Computed values

MgFe2O4 in I41/amd, -1.6% uniaxial strain along [100] / PBEsol / c: 8.675 angstrom / density ρ: 4.459 g/cc / nearest-neighbor distance averaged over all atoms: 1.984 angstrom / shortest bond length from O to its first coordination sphere: 1.976 angstrom / first-shell O bond distance (max.): 2.062 angstrom / ⟨ε_⊥⟩: 0.467 % [experimental value: unstrained MgFe2O4 (spinel, Fd-3m): density = 4.52 g/cm³ (given as specific gravity)]
Al3GaAs4 in P-43m / PBEsol / computed band gap: 1.06 eV [experimental value: Ga0.25Al0.75As (alloy, F-43m): band gap = 2.0 eV (300 K, indirect, Schottky barrier photoresponse)]